Computed values

Q: What does rev-vdW-DF2 give for CH2CH(CH)O adsorbed on Mo(111) (remark: this method missed its lab check)?
A: The formation energy (gas-phase references: CH₄, H₂O, H₂) is 1.89 eV.

Q: What does RPBE//rev-vdW-DF2 give for CHCHC adsorbed on Ni(111) (remark: the same calculation in rev-vdW-DF2 missed its lab check)?
A: The E_f (vs. CH₄(g), H₂(g)) is 4.77 eV.

Task: estimate the HISS result for substitutional N at the O site in a-InGaZnO with In:Ga:Zn = 2:2:1 (O site originally coordinated by Ga (1.79 Å) and two In (2.10, 2.12 Å), E_F at the CBM, referenced to ½N₂ and ½O₂) (remark: a learned potential made the glass; not checked against measurements, and a related check on crystals missed; a single hole may be bound too weakly; one site in one model).
Answer: formation energy of the defect in the 0 charge state 4.62 eV

Q: What does RPBE//rev-vdW-DF2 give for a cyclo[C(CH)CCHCHCH] adsorbate on PtSi(011) with Si termination (axes b < a < c) (remark: the same calculation in rev-vdW-DF2 missed its lab check)?
A: The E_f (vs. CH₄(g), H₂(g)) is 7.87 eV.